CH3C(CH3)NCH* dissociation to CH3C(CH2)NCH* and H* on NiSi(010) with mixed Ni/Si termination (indexed with b < a < c)
functional: harmonic transition-state theory on r2SCAN+rVV10//rev-vdW-DF2
remark: the same calculation in rev-vdW-DF2 missed its lab check on barriers
base-10 logarithm of the forward reaction rate constant in s⁻¹ at 200 °C: 4.9
base-10 logarithm of the forward reaction rate constant in s⁻¹ at 300 °C: 6.4
base-10 logarithm of the forward reaction rate constant in s⁻¹ at 400 °C: 7.4
lg(k_rev/s⁻¹) at 300 °C, site-normalised, unit coverages: 2.2